Simulation summary

## Ru(OH)F4* + H* -> RuF4* + H2O* on Ru (0001)
rev-vdW-DF2 results
remark: this method missed its lab check; the saddle is only one stage's, and another may be higher; DFT didn't follow the whole path
activation barrier from the separately adsorbed reactants: 1.20 eV

## amorphous fluorinated silicon oxide (SiOF) with 7 at.% fluorine (simulation cell Si36F8O68), reaction Si-O + H2O → Si-OH + H-O of one molecule with one Si-O bond, at one 1.63 Å bond picked as typical, with the attacked Si bonded to 4 O, and the leaving O to 2 Si at an angle of 130° to the bond
rev-vdW-DF2 on r2SCAN+rVV10 geometries results
remark: not checked against measurements; the glass is a bond-switching model
energy of the molecule beside the bond before it reacts (relative to the free gas and the empty glass): 0.42 eV